* BeSeO₃·H₂O (P2₁2₁2₁), Liᵢ: r2SCAN with HSE06 band edges (remark: further charges may be stable) no. of unpaired electrons for defect charge +1 0.00, no. of unpaired electrons for defect charge 0 1